Simulation summary

1. α-cristobalite SiO2(101) slab bearing 4.9 single silanols (≡Si-OH) per square nanometer of surface, band of the Mg-O stretch of OH2 bonded to Mg (one mode per cell) at the reacting site before the step Mg-O-H* + HfCl4 → Mg-O-HfCl3* + HCl (earlier: MgCp2 binds at O-H and loses Cp as CpH, then H2O replaces the grafted group's Cp with OH, releasing CpH), 1.6 nm² cell: rev-vdW-DF2 (remark: other bonds also changed, which the equation doesn't show) d_avg of the bonds involved in the stretching mode 2.010 Å